FeRuCo3Ni3 [P-4m2], 1 + 1 superlattice | DFT-PBEsol | density of states within about 0.4 eV of the Fermi level 1.196 states/eV per atom | spin polarisation near the Fermi level -26.02 % | largest spin moment on one atom 2.773 μB
InS (indium monosulfide), sheet, bilayer, 180° twist, S on top of In | PBE+D3(BJ) | ionization energy 6.13 eV